{"compound": "Cl⁻ formation from gaseous GeCl₃(OAc) by electron-induced ion-pair dissociation, leaving GeCl₂(OAc)⁺", "method": "B2GP-PLYP-D3(BJ)//ωB97X-D3(BJ)", "remark": "not checked against measurements", "reaction threshold energy from thermochemistry at 0 K [eV]": 7.42}
{"compound": "amorphous oxide of In and Zn in the atomic ratio 1:1", "system": "In atom (with a share of the trapped electrons; neighbours O at 2.04, 2.42 and 2.43 Å; H at 2.35 Å; nearest metal In at 2.82 Å; 2.22 Å from the defect) at an O vacancy holding one H (charge -1; as H on metal; the missing O was bonded to 1 In and 3 Zn; nearest metals Zn at 1.8 Å, Zn at 2.1 Å, In at 2.2 Å, Zn at 2.4 Å and Zn at 3.3 Å)", "method": "LAK ΔSCF on r2SCAN geometries", "remark": "not checked against measurements; a learned potential made the glass; it may ionize in a larger cell; metals trap two of the electrons, and in HSE06 such forms are almost never as stable as charge +1; without the cell's charged background, about 0.2 eV higher per unit of positive charge", "ΔBE(In 3d) relative to the In mean in the defect-free film [eV]": -0.07}